crystal  symmetry  system  method  remark  result
gas-phase abstraction pathway from NbI5 + CH3 to NbI4 + CH3I  -  -  PW6B95-D3(BJ)//ωB97X-D3(BJ)  the same calculation in ωB97M-V missed its lab check on transition metals' reaction enthalpies  reaction enthalpy at 298 K -103.1 kJ/mol
amorphous InZnO_x (In/Zn = 1/2)  -  O atom (neighbours Zn at 2.02 Å (which has 4 O), In at 2.09 Å (6 O), In at 2.11 Å (4 O), Zn at 2.15 Å (5 O); 2.71 Å from the defect) at an O vacancy (charge +1; the missing O was bonded to 4 In; nearest metals In at 1.9 Å, In at 2.1 Å, In at 2.5 Å, Zn at 2.9 Å and In at 2.9 Å)  LAK on r2SCAN geometries  a learned potential made the glass; it may ionize in a larger cell; this form is never the stable one in HSE06  net s spin on the atom (in its PAW sphere) 0.007 electrons; net p spin on the atom (in its PAW sphere) 0.056 electrons
amorphous Si3N4 with 4.3 F and 4.3 NH per nm²  -  etch step (*N)SiF3 + COF2(g) → *N(COF) + SiF4(g) (COF2 breaking the last Si-N back bond; once the site has reacted with 2 HF), at the Si that starts bonded to F at 1.57, F at 1.58, F at 1.58 and N at 1.67 Å, whose 1.67 Å bond breaks, 1.16 nm² cell  r2SCAN+rVV10  its edge-sharing tetrahedra may be unusually reactive; one patch of a glass that a learned potential made; one site of one small amorphous model; the surface is metastable, as it has a lower form  zero-point correction to the reaction energy (from the separated reactants to the separated products) 0.00 eV
tetragonal Al2Cu  I4/mcm, #140  Ni_Cu, element-rich limits at μi = μi(pure element) or where a vacancy formation energy reaches zero, other compounds neglected  RPBE on r2SCAN geometries  not checked against measurements  solution energy (Cu-rich, Ni from bulk Ni) -0.88 eV; solution energy (Al-rich, Ni from bulk Ni) -1.34 eV
(101) surface of α-cristobalite SiO2 with Si-CH3 groups at a coverage of 4.9 nm⁻²  -  F atom (in FXe; bonded to Xe) of reacted XeF2 (split into CH3FXe (with CH3 from the slab, with no bond to the surface) and F (on Si)), 0.61 nm⁻² coverage  PBEsol ΔSCF on r2SCAN+rVV10 geometries  not checked against measurements; other products may be lower  core-level F 1s binding-energy shift (relative to F bonded to Xe in gaseous XeF2) -4.13 eV
initially clean amorphous HfO2 with 5.0 O atoms per nm² each replaced by 2 Br  -  in-plane supercell area: 1.20 nm2  r2SCAN+rVV10  a rebuilt layer, which a real surface needn't reach; from a provisional projection; one patch of a glass that a learned potential made  mean Br-Hf ICOHP (added Br bonded to 2 Hf) -3.03 eV; mean Br-Hf bond order ICOBI (added Br bonded to 2 Hf) 0.51
ZB Ga0.75Sc0.25N with O at 6.25% of the anion sites and charge-balancing vacancies at 2.08% of the cation sites  -  zero stress, one Ga35Sc12N45O3 special quasirandom structure (SQS)  r2SCAN+rVV10  not checked against measurements  energy relative to the wurtzite phase 50.2 meV per formula unit
nitrogen incorporated in place of oxygen in an amorphous Ga-Zn-O network (Ga-to-Zn ratio of 2 to 1)  -  at an O site with original bond lengths of 1.82 and 1.84 Å (Ga–O) and 1.95 Å (Zn–O)  HISS  a learned potential made the glass; not checked against measurements, and a related check on crystals missed; one site in one model  transition level below conduction band (+1/-1) 1.77 eV; transition level above valence band (+1/-1) 2.47 eV
CH2N* → CH2* + N* on Ru(0001)  -  -  harmonic transition-state theory on rev-vdW-DF2  this method missed its lab check on barriers  log10 of the forward rate constant in s⁻¹ (200 °C) -0.9; log10 of the forward rate constant in s⁻¹ (300 °C) 1.7; log10 of the forward rate constant in s⁻¹ (400 °C) 3.5; log10 of the backward rate constant in s⁻¹ (300 °C, per site at unit coverages) -2.9
reaction WO(OH)(g) + e⁻ → W(OH)⁻(g) + O(g)  -  -  r2SCAN-D4//ωB97X-D3(BJ)  not checked against measurements  thermochemical threshold energy at 0 K 7.13 eV
Si-terminated PtSi(011) with one Pt atom 1.0 Å below the surface replaced by In  -  indium atom shifts off its nominal site on relaxing, crystal axes b < a < c  rev-vdW-DF2  -  height of In above the clean surface's top atoms 0.78 Å; displacement of In from the lattice site 1.97 Å; distance from In to the nearest Pt 2.91 Å; distance from In to the nearest Si 3.00 Å; Bader charge of In 0.47 e; largest displacement of a host atom 0.34 Å
gaseous VOF2⁻  -  triplet, anion of: difluorooxovanadium  ωB97X-D3(BJ)  -  Hirshfeld charge on the V atom 0.29 e; Hirshfeld charge on the O atom -0.52 e; Hirshfeld charge on each F atom -0.39 e; Hirshfeld spin population on the V atom 2.00; Hirshfeld spin population on the O atom -0.08; Hirshfeld spin population on each F atom 0.04
amorphous InZnO_x (In/Zn = 5/1)  -  O atom (neighbours In at 2.12 Å (which has 4 O), In at 2.23 Å (4 O), In at 2.25 Å (6 O), In at 2.33 Å (6 O); 2.53 Å from the defect) at an O vacancy (charge +1; the missing O was bonded to 3 In and 1 Zn; nearest metals In at 1.7 Å, Zn at 2.4 Å, In at 2.7 Å, In at 2.9 Å and In at 2.9 Å)  DFT (r2SCAN)  not checked against measurements; a learned potential made the glass; it may ionize in a larger cell; this form is never the stable one in HSE06  isotropic ¹⁷O hyperfine coupling -63.5 MHz; principal ¹⁷O hyperfine value (smallest in size) -54.9 MHz; principal ¹⁷O hyperfine value (middle in size) -55.3 MHz; principal ¹⁷O hyperfine value (largest in size) -80.3 MHz
Li5Ni3N3  P-62m  (11-20) top surface, current in that plane and perpendicular to [0001], single crystal with fully diffuse surfaces  r2SCAN + a Boltzmann size-effect model  not checked against measurements; its bulk resistivity comes from a calculation that missed its lab check  square-wire resistivity at 295 K (5 nm wide) 855 μΩ cm; square-wire resistivity at 295 K (10 nm wide) 445 μΩ cm; square-wire resistivity at 295 K (20 nm wide) 240 μΩ cm
isolated Rh adatom at an Ta-alloyed B-type step edge on Rh(111) (Ta in alternate edge sites)  -  -  RPBE  the same calculation in r2SCAN+rVV10 missed its lab check on metal adatoms; the added element's arrangement is assumed  adsorption energy at the step's foot, from the free atom (negative if bound) -4.806 eV
amorphous multicomponent oxide with In, Ga and Zn cations in a mole ratio of 4:2:3  -  H atom (of a hydroxyl; nearest O at 0.967 and 2.31 Å; its O has Zn at 1.97 Å (which has 4 O), In at 2.11 Å (5 O)) at interstitial H (charge +1; as a hydroxyl; nearest metals Zn at 2.5 Å, In at 2.6 Å, Ga at 2.6 Å, In at 3.3 Å and Ga at 3.4 Å)  HSE06 on r2SCAN geometries  such values missed their lab check, which had only other elements; a learned potential made the glass; includes a lasting rearrangement of the glass  quadrupole coupling C_Q of ²H 0.301 MHz; field-gradient asymmetry η 0.03